Task: estimate the r2SCAN meta-GGA result for orthorhombic Zn$_{3}$AuNi$_{2}$Zr$_{2}$Hf in #38.
Answer: number of 5d electrons per gold atom in filled states 9.6, occupied Au 5d band centre relative to E$_{F}$ -5.52 eV, number of 3d electrons per zinc atom in filled states 9.9 and occupied Zn 3d band centre relative to E$_{F}$ -7.38 eV

Task: estimate the r2SCAN+rVV10 result for triclinic C$_{24}$H$_{40}$FeN$_{2}$O$_{4}$ in #2.
Answer: number of 2p electrons per nitrogen atom in filled states 3.8, centre of gravity of the occupied N 2p states with respect to the top of the valence band -7.91 eV, number of 1s electrons per hydrogen atom in filled states 0.7, centre of gravity of the occupied H 1s states with respect to the top of the valence band -6.14 eV, number of 3d electrons per iron atom in filled states 6.7 and centre of gravity of the occupied Fe 3d states with respect to the top of the valence band -0.60 eV

Q: What does r2SCAN meta-GGA give for orthorhombic Pt$_{2}$Ni$_{5}$Cr in #55?
A: The average atomic basin volume of chromium from Bader analysis is 9.5 Å3, the average atomic basin volume of nickel from Bader analysis is 10.6 Å3 and the average atomic basin volume of platinum from Bader analysis is 17.2 Å3.

Task: estimate the r2SCAN meta-GGA result for Ni$_{3}$Mo$_{2}$Si Laves phase.
Answer: normalized volume derivative of the magnetic moment, (V/M)(dM/dV) 3.94 and bulk modulus 260 GPa

Q: What does r2SCAN meta-GGA give for orthorhombic In$_{3}$Co$_{2}$Ca in #63?
A: The number of 3d electrons per cobalt atom in filled states is 7.8, the occupied Co 3d band centre relative to E$_{F}$ is -2.24 eV, the number of 5s electrons per indium atom in filled states is 1.3, the occupied In 5s band centre relative to E$_{F}$ is -5.73 eV, the number of 5p electrons per indium atom in filled states is 2.4 and the occupied In 5p band centre relative to E$_{F}$ is -3.12 eV.

Task: estimate the r2SCAN+rVV10 result for rhombohedral U$_{3}$NaRb$_{3}$Te$_{8}$ in #166.
Answer: formation energy from the elements -1.13 eV/atom

Q: What does HSE06 hybrid DFT give for triclinic Mn$_{3}$FeCr$_{2}$P$_{6}$O$_{24}$ in #1?
A: The magnitude of the largest Fe magnetic moment within atomic spheres is 3.98 μB, the magnitude of the largest Mn magnetic moment within atomic spheres is 3.28 μB and the magnitude of the largest Cr magnetic moment within atomic spheres is 2.50 μB.

Task: estimate the r2SCAN meta-GGA result for LaAc2CuS5 in Cmc21.
Answer: calculated direct band gap 0.31 eV and calculated E$_{g}$ (with SOC) 0.27 eV